compound & system & method & result \\
\hline
the second intermediate in the aqueous cleavage of the Hf-O bond of Hf(OH)3-OHf(OH)3 (a cluster model of HfO2) by HF2⁻ & 4 further explicit waters, etchant at 1 mol/L, a path on which the metal first binds the new group; at this point: with the bond whole and a new group other than water on the metal & B3LYP-D4/C-PCM & Hf–O distance to the leaving group 2.139 Å \\
Hf(OH)2F2 + H2O → Hf(OH)3F + HF (gas-phase protonolysis) & - & ωB97X-D3(BJ) & Hf-O bond length in the first product (bond formed by the reaction) 1.93 Å; Mayer bond order (MBO) of the newly formed Hf–O bond in the first product 1.00; Hirshfeld atomic charge of hafnium in product 1 0.92 e; length of the new hydrogen–fluorine bond in the second reaction product 0.93 Å; H–F Mayer bond order in the second product (new bond) 0.97 \\
TS2 for Hf–O cleavage in Hf(OH)F2-OHf(OH)3 (HfO2 cluster model) by F⁻ in water & 3 further explicit waters, etchant at 1 mol/L, a path on which the metal first binds the new group; at this point: Hf-O breaks & B3LYP-D4/C-PCM & Hf–O distance to the leaving group 3.331 Å; modulus of the imaginary frequency ω_i 66 1/cm \\